Calculated properties

Within PBEsol+D3(BJ), GeBiF5 [C2/c] (remark: doubtful: it includes the strain energy of another functional's geometry) is found to have a formation enthalpy of -2.19 eV atom⁻¹.
CsK3H4 [I4/mmm] (at 3 GPa) was studied in DD-r2SCANH, where its calculated band-gap energy equals 4.97 eV.
Cd2O8Zr3 [C2/m] was studied in hybrid DFT (HSE06) (remark: without LO-TO splitting), where its highest phonon wavenumber at q = 0 (without LO–TO splitting) equals 665 1/cm.
Ba3Se2Te [P-3m1] was studied in DFT-PBEsol, where its m_e* equals 0.38 m_0.
Within hybrid DFT (HSE06), Al2B3N5 [I-4m2] (at a pressure of 2.5 GPa) is found to have an atomic volume of 7.4 A^3/atom.
Zr2SiP3 [P-4m2] was studied in DFT-PBEsol, where its formation enthalpy equals -1.03 eV atom⁻¹.
Pb5SrTe6 [C2/m] (biaxial ε_∥ = +1.5%, (010) plane) was studied in r2SCAN+rVV10, where its atomic volume equals 35.4 A^3/atom.
Within EAM (force field), AlAu2Cu9 [P-3m1] is found to have an atomic volume of 13.2 A^3/atom.